compound & symmetry & system & functional & result \\
\hline
TiNbVN3 & Imm2 & - & LDA & net magnetization 0.00 μB per atom \\
rhombohedral Sc$_{2}$Te$_{3}$ & R$\bar{3}$m, No. 166 & - & r²SCAN+rVV10 & theoretical min. direct gap 1.252 eV \\
monoclinic SnGeSi$_{2}$O$_{8}$ & P2/m, No. 10 & (001) in-plane biaxial strain of -1.2% & rigid-ion Morse (force field) & energy difference ΔE with respect to the unstrained lattice 4.071 meV/atom; average of the two in-plane principal stresses (tension taken as positive) -5.817 GPa \\
L12 TiPt$_{3}$ & - & (110) in-plane biaxial strain of -0.5% & PBE & Fermi-surface average of v$_{F}$ 2.791 10⁵ m/s; energy difference ΔE with respect to the unstrained lattice 0.991 meV/atom; average of the two in-plane principal stresses (tension taken as positive) -2.161 GPa \\